DFT results

wurtzite-phase Al$_{0.67}$Sc$_{0.33}$N (0001) layer between two grounded Ti-terminated TiN (111) contacts, 8 cation planes thick, ordered alloy with zigzag chains of the rarer cation, rock-salt TiN strained to fit the film, abrupt single-domain model, polarized from bottom to top, with one added N atom in the top electrode, one per 55 Å², neutral cell; r2SCAN+rVV10 (remark: not checked against measurements; the electrode is strained by up to 5.6%); uncorrected formation energy of the extra N referenced to N$_{2}$ at 0 K 5.12 eV; defect-induced change in total Bader electron population of the bottom electrode's host atoms -0.47; net electrons gained by the top electrode's host atoms from the defect (QTAIM) -0.53; Bader charge of the added N -0.99 e; depth of the added N past the electrode's first metal plane 3.16 Å